First-principles data

monoclinic AgAuB2O4 in C2 / r²SCAN+D3(BJ) (remark: doubtful: the cell and its end members may not have kept one structure) / excess enthalpy over a mechanical mixture of C2/c AgBO2 and C2/c AuBO2 -18.18 meV per atom